Computed values

Ir2 O8 Ru1 V1 in #71 / HSE12s (remark: doubtful) / calculated electronic band gap: 0.00 eV
Ag2 Bi1 Cl6 Tl1 in #146 / PBE0 / calculated electronic band gap: 4.52 eV
Cd2 Ge1 Se4 in #121 / mTASK / calculated electronic band gap: 2.87 eV
YZrC2 in P4/mmm / DFT (PBEsol) / calculated electronic band gap: 0.00 eV
Ga2 V2 Y1 in #139 / HISS / calculated electronic band gap: 0.00 eV
NaTlTe2 in P-6m2 / hybrid DFT (HSE06) (remark: doubtful) / calculated electronic band gap: 0.55 eV
Hg1 Li2 Se1 Sn1 Te3 in #8, [010] axis strained uniaxially by +0.8% / DFT (r2SCAN) / calculated electronic band gap: 0.80 eV
Be1 Cd3 S2 Se2 in #160 / DFT (LDA) / calculated electronic band gap: 0.86 eV
Al6 Ge2 Pd1 in #189 / DFT (PBEsol) / calculated electronic band gap: 0.00 eV
Ga2 Sn1 Te4 in #12, lattice parameters set to Ga$_2$GeTe$_4$ values / AM05 / calculated electronic band gap: 0.00 eV
Al1 I4 Y1 in #12 / HSEsol+SOC / calculated electronic band gap: 1.03 eV
P2 Pt1 Y1 in #119 / DFT (PBEsol) / calculated electronic band gap: 0.00 eV
Sc1 Si1 Y1 in #139 / DFT (PBEsol) / calculated electronic band gap: 0.00 eV
H1 La1 O1 in #216 / hybrid DFT (HSE06) / calculated electronic band gap: 4.77 eV
tungsten mononitride in #189 / DFT (LDA) / calculated electronic band gap: 0.00 eV
Al2 Cu1 Mo5 in #115 / DFT (PBEsol) / calculated electronic band gap: 0.00 eV
Cr3 Rb3 S4 Se2 in #1 / HISS / calculated electronic band gap: 2.54 eV
Br6 Sc1 Sn1 Tl1 in #149, [1$\bar{1}$00] axis strained uniaxially by -0.75% / SCAN0 / calculated electronic band gap: 4.45 eV
antimony trisulfide in #14, (010) biaxial strain, ε = -1.6% / HISS+SOC / calculated electronic band gap: 2.42 eV; vs measured: unstrained Sb2S3 (antimonite, Pnma): band gap = 1.7 eV
Li1 Sc1 Se4 Zn2 in #121, lattice parameters set to LiZn$_2$GaSe$_4$ values / HISS / calculated electronic band gap: 3.74 eV
C3 Mo1 V1 W1 in #174 / DFT (LDA) / calculated electronic band gap: 0.00 eV
B2 Ni1 Pt1 in #119, pressure: 4.5 GPa / hybrid DFT (HSE06) / calculated electronic band gap: 0.00 eV
Co1 Ga2 in #123, (110) biaxial strain, ε = +2% / rMGGAC / calculated electronic band gap: 0.00 eV
Pt3 S1 Se2 Te3 in #156, [1$\bar{1}$00] axis strained uniaxially by +3% / r2SCAN+D3(BJ) / calculated electronic band gap: 0.00 eV
Cl2 Li1 Tl1 in #63 / DD-r2SCANH / calculated electronic band gap: 5.42 eV
Mg1 Rh4 Sc1 in #216 / hybrid DFT (HSE06) / calculated electronic band gap: 0.00 eV
S2 Se1 Te2 Zn5 in #8 / AM05 / calculated electronic band gap: 0.94 eV
Al1 Ga1 Na2 S4 in #82 / HISS / calculated electronic band gap: 4.84 eV
Be1 S4 Zn3 in #115 / N12-SX / calculated electronic band gap: 4.08 eV
In2Ga3AlP6 in Pmm2 / DFT (PBEsol) / calculated electronic band gap: 1.18 eV
Al2 Ga2 P1 Sb3 in #160 / DFT (PBEsol) / calculated electronic band gap: 0.00 eV
Al3 Co2 Pd1 in #164 / LDA (VWN) / calculated electronic band gap: 0.00 eV